Computed values

[DFT (r2SCAN)] wurtzite AlN doped with Hf (18.8% of cation sites), charge-compensated by cation vacancies (6.25% of cation sites), stress-free, one Al36Hf9N48 SQS, most favourable unconstrained ferroelectric reversal path identified in a cell of 48 f.u. (remark: not checked against measurements): switching barrier = 49.3 meV per formula unit
[DFT (PBEsol)] wurtzite AlN with 16.7% Sc on the cation sublattice, the Sc atoms occupying only every other basal plane, lowest unconstrained ferroelectric switching pathway identified for 48 f.u., Al40Sc8N48 supercell, zero external stress (remark: not checked against measurements): switching barrier = 78.5 meV per formula unit
[DFT (r2SCAN)] HfO2 (polar orthorhombic Pca2₁) doped with Mg on 3.12% of the cation sublattice and charge-balanced by vacancies on 1.56% of O sites, Hf31MgO63 SQS (one configuration), (001) film strained biaxially by -1%, collective polarization reversal, o-t-o path (remark: not checked against measurements): switching barrier = 73.4 meV per formula unit, energy of the reversed state relative to the start, with the dopants left in place = 10.3 meV per formula unit, spontaneous polarization (half the charge switched along c) = 51.6 μC/cm²
[HSE06 on r2SCAN+rVV10 geometries] Ce-substituted Pca2₁ Hf0.5Zr0.5O2, 6.25% of cation sites, Hf15Zr15Ce2O64 SQS (one configuration), (001) film strained biaxially by +2%, collective polarization reversal, o-t-o path (remark: not checked against measurements; the tetragonal structure is no minimum here, so the path may pass by others): switching barrier = 52.9 meV per formula unit
[DFT (r2SCAN)] HfO2 (polar orthorhombic Pca2₁) doped with Sr on 6.25% of the cation sublattice and charge-balanced by vacancies on 3.12% of O sites, stress-free, one Hf30Sr2O62 SQS, most favourable unconstrained ferroelectric reversal path identified in a cell of 32 f.u. (remark: not checked against measurements): switching barrier = 28.2 meV per formula unit
[DFT (PBEsol)] Al0.67Sc0.33N (wurtzite), B content 4.17% of cation sites, fully relaxed, one Al30Sc16B2N48 SQS, uniform switching through the layered hexagonal (P6_3/mmc) structure (remark: not checked against measurements): switching barrier = 81.5 meV per formula unit, energy of the reversed state relative to the start, with the dopants left in place = 2.3 meV per formula unit
[DFT (r2SCAN)] Al0.75Sc0.25N (wurtzite), Y content 16.7% of cation sites, (0001) layer, -2% biaxial strain, one quasi-random Al28Sc12Y8N48 structure, lowest polarization-inversion path found with no constraint on the path, 48 formula units (remark: not checked against measurements): switching barrier = 47.8 meV per formula unit
[HSE06 on r2SCAN+rVV10 geometries] wurtzite GaN with Ca on 6.25% of the cation sites and compensating vacancies on 2.08% of the N sites, stress-free, one Ga45Ca3N47 SQS, most favourable unconstrained ferroelectric reversal path identified in a cell of 48 f.u. (remark: not checked against measurements): switching barrier = 94.5 meV per formula unit
[HSE06 on r2SCAN+rVV10 geometries] wurtzite ZnO co-doped with Na (4.17% of cation sites) and Sc (4.17% of cation sites), fully relaxed, one Zn44Na2Sc2O48 SQS, uniform switching through the layered hexagonal (P6_3/mmc) structure (remark: not checked against measurements): switching barrier = 102.6 meV per formula unit
[r2SCAN+rVV10] Pca2₁ Hf0.5Zr0.5O2 with an uncompensated oxygen-vacancy concentration of 1.56% of the O sublattice, Hf16Zr16O63 SQS (one configuration), (001) film strained biaxially by -2%, collective polarization reversal, o-t-o path (remark: not checked against measurements): switching barrier = 63.1 meV per formula unit, energy of the reversed state relative to the start, with the dopants left in place = -0.1 meV per formula unit, spontaneous polarization (half the charge switched along c) = 60.9 μC/cm²
[DFT (LDA)] polar orthorhombic (Pca21) HfO2 with Ti on 25% of the cation sites, stress-free, one quasi-random Hf24Ti8O64 cell, uniform polarization reversal with oxygen crossing the cation planes, through Pbcm (remark: not checked against measurements): switching barrier = 116.4 meV per formula unit, energy of the reversed state relative to the start, with the dopants left in place = -1.5 meV per formula unit, spontaneous polarization (half the charge switched along c) = 67.8 μC/cm²
[DFT (PBEsol)] wurtzite AlN with Ga on 16.7% of the cation sites, stress-free, one quasi-random Al40Ga8N48 cell, lowest unconstrained path found for polarization reversal in 48 formula units (remark: not checked against measurements): switching barrier = 94.3 meV per formula unit
[r2SCAN+rVV10] ZnO (wurtzite), Mg content 66.7% of cation sites, (0001) layer, -1% biaxial strain, one quasi-random Mg32Zn16O48 structure, lowest polarization-inversion path found with no constraint on the path, 48 formula units (remark: not checked against measurements): switching barrier = 64.3 meV per formula unit
[DFT (LDA)] AlN (wurtzite), Sc content 33.3% of cation sites, (0001) layer, -3% biaxial strain, one quasi-random Al32Sc16N48 structure, lowest polarization-inversion path found with no constraint on the path, 48 formula units (remark: not checked against measurements): switching barrier = 73.8 meV per formula unit
[DFT (LDA)] ZrO2:(Nb,N) in the polar Pca2₁ phase, 12.5% cation-site Nb and 6.25% anion-site N, stress-free, one Zr28Nb4O60N4 SQS, most favourable unconstrained ferroelectric reversal path identified in a cell of 32 f.u. (remark: not checked against measurements): switching barrier = 36.4 meV per formula unit
[DFT (r2SCAN)] polar orthorhombic (Pca21) HfO2, (111) film at +1% biaxial strain, lowest unconstrained path found for polarization reversal in 32 formula units (remark: not checked against measurements): switching barrier = 64.9 meV per formula unit
[DFT (LDA)] Ge-substituted Pca2₁ ZrO2, 6.25% of cation sites, (001)-oriented film at +1% epitaxial strain, biaxial, one Zr30Ge2O64 special quasirandom structure, uniform switching through the Pbcm phase, oxygen ions passing through the cation planes (remark: not checked against measurements): switching barrier = 146.8 meV per formula unit, energy of the reversed state relative to the start, with the dopants left in place = 0.4 meV per formula unit, spontaneous polarization (half the charge switched along c) = 76.4 μC/cm²
[DFT (PBEsol)] wurtzite GaN with 41.7% Sc on the cation sublattice, the Sc atoms occupying only every other basal plane, lowest unconstrained ferroelectric switching pathway identified for 48 f.u., Ga28Sc20N48 supercell, zero external stress (remark: not checked against measurements): switching barrier = 69.1 meV per formula unit
[DFT (PBEsol)] wurtzite ZnO with Li on 8.33% of the cation sites and Ga on 8.33% of the cation sites, stress-free, one quasi-random Zn40Li4Ga4O48 cell, lowest unconstrained path found for polarization reversal in 48 formula units (remark: not checked against measurements): switching barrier = 48.2 meV per formula unit
[HSE06 on r2SCAN+rVV10 geometries] HfO2 (polar orthorhombic Pca2₁) doped with Sr on 3.12% of the cation sublattice and charge-balanced by vacancies on 1.56% of O sites, (001) layer under equibiaxial strain of +1%, one Hf31SrO63 special quasi-random cell, domain-wall-free switching with interchange of spacer and polar sublayers (remark: not checked against measurements; may be too low, as this method's own top may lie elsewhere): switching barrier = 23.4 meV per formula unit
[r2SCAN+rVV10] ZrO2 in the polar orthorhombic Pca2_1 structure with Al replacing 3.12% and Gd replacing 3.12% of the cations, charge-balanced by vacancies on 1.56% of the O sites, no applied stress, one quasirandom Zr30AlGdO63 supercell, single-domain homogeneous reversal, Pbcm-mediated, O crossing from one side of the cation planes to the other (remark: not checked against measurements): switching barrier = 115.7 meV per formula unit, energy of the reversed state relative to the start, with the dopants left in place = -0.3 meV per formula unit, spontaneous polarization (half the charge switched along c) = 69.9 μC/cm²
[DFT (r2SCAN)] polar orthorhombic (Pca21) HfO2 with Yb on 12.5% of the cation sites and compensating vacancies on 3.12% of the O sites, stress-free, one quasi-random Hf28Yb4O62 cell, uniform polarization reversal with oxygen crossing the cation planes, through Pbcm (remark: not checked against measurements): switching barrier = 191.9 meV per formula unit, energy of the reversed state relative to the start, with the dopants left in place = 18.6 meV per formula unit, spontaneous polarization (half the charge switched along c) = 70.4 μC/cm²
[r2SCAN+rVV10] ZrO2:(Ga,F) in the polar Pca2₁ phase, 6.25% cation-site Ga and 3.12% anion-site F, unstressed, one Zr30Ga2O62F2 SQS, uniform polarization inversion, polar → tetragonal → reversed polar (remark: not checked against measurements): switching barrier = 36.7 meV per formula unit, energy of the reversed state relative to the start, with the dopants left in place = 24.8 meV per formula unit, spontaneous polarization (half the charge switched along c) = 44.9 μC/cm²
[r2SCAN+rVV10] HfO2 (polar orthorhombic Pca2₁) doped with Ba on 3.12% of the cation sublattice and charge-balanced by vacancies on 1.56% of O sites, (001) layer, +2% biaxial strain, one quasi-random Hf31BaO63 structure, lowest polarization-inversion path found with no constraint on the path, 32 formula units (remark: not checked against measurements; the path passes a structure below both polar states; its saddle is one of uniform reversal): switching barrier = 23.4 meV per formula unit
[DFT (PBEsol)] Ge-substituted Pca2₁ Hf0.5Zr0.5O2, 6.25% of cation sites, (111)-oriented film at +2% epitaxial strain, biaxial, one Hf15Zr15Ge2O64 special quasirandom structure, uniform switching through the Pbcm phase, oxygen ions passing through the cation planes (remark: not checked against measurements): switching barrier = 191.3 meV per formula unit, energy of the reversed state relative to the start, with the dopants left in place = 7.6 meV per formula unit, spontaneous polarization (half the charge switched along c) = 81.7 μC/cm²
[DFT (LDA)] Sc- and Nb-codoped o-HfO2 (Pca2₁), Sc at 6.25% and Nb at 6.25% of the cation sublattice, zero stress, single Hf28Sc2Nb2O64 SQS cell, homogeneous polarization switching with polar and spacer layers interchanged (remark: not checked against measurements; another path to the same state is lower): switching barrier = 126.1 meV per formula unit
[DFT (r2SCAN)] Si-substituted Pca2₁ HfO2, 6.25% of cation sites, (001)-oriented film at -2% epitaxial strain, biaxial, one Hf30Si2O64 special quasirandom structure, uniform switching through the Pbcm phase, oxygen ions passing through the cation planes (remark: not checked against measurements): switching barrier = 171.1 meV per formula unit, energy of the reversed state relative to the start, with the dopants left in place = 0.3 meV per formula unit, spontaneous polarization (half the charge switched along c) = 78.6 μC/cm²
[HSE06 on r2SCAN+rVV10 geometries] ZrO2 (polar orthorhombic, Pca2_1) with Ce on 6.25% of cation sites, dopants filling adjacent cation planes in turn, the planes perpendicular to the orthorhombic c axis of the polar phase, lowest unconstrained ferroelectric switching pathway identified for 32 f.u., Zr30Ce2O64 supercell, zero external stress (remark: not checked against measurements; its saddle is one of uniform reversal): switching barrier = 27.7 meV per formula unit
[DFT (r2SCAN)] polar orthorhombic (Pca21) Hf0.5Zr0.5O2 with Ga on 6.25% of the cation sites and compensating vacancies on 1.56% of the O sites, stress-free, one quasi-random Hf15Zr15Ga2O63 cell, uniform polarization reversal with oxygen crossing the cation planes, through Pbcm (remark: not checked against measurements): switching barrier = 153.0 meV per formula unit, energy of the reversed state relative to the start, with the dopants left in place = 7.2 meV per formula unit, spontaneous polarization (half the charge switched along c) = 72.7 μC/cm²
[DFT (r2SCAN)] La- and Nb-codoped o-ZrO2 (Pca2₁), La at 6.25% and Nb at 6.25% of the cation sublattice, stress-free, one Zr28La2Nb2O64 SQS, most favourable unconstrained ferroelectric reversal path identified in a cell of 32 f.u. (remark: not checked against measurements; its saddle is one of uniform reversal): switching barrier = 17.2 meV per formula unit
[DFT (LDA)] Ti-substituted Pca2₁ ZrO2, 6.25% of cation sites, Zr30Ti2O64 SQS (one configuration), (001) film strained biaxially by -3%, collective polarization reversal, o-t-o path (remark: not checked against measurements): switching barrier = 44.0 meV per formula unit, energy of the reversed state relative to the start, with the dopants left in place = 2.6 meV per formula unit, spontaneous polarization (half the charge switched along c) = 66.4 μC/cm²
[DFT (r2SCAN)] HfO2 (polar orthorhombic Pca2₁) doped with Dy on 6.25% of the cation sublattice and charge-balanced by vacancies on 1.56% of O sites, no applied stress, one quasirandom Hf30Dy2O63 supercell, single-domain homogeneous reversal, Pbcm-mediated, O crossing from one side of the cation planes to the other (remark: not checked against measurements): switching barrier = 174.3 meV per formula unit, energy of the reversed state relative to the start, with the dopants left in place = 3.4 meV per formula unit, spontaneous polarization (half the charge switched along c) = 68.3 μC/cm²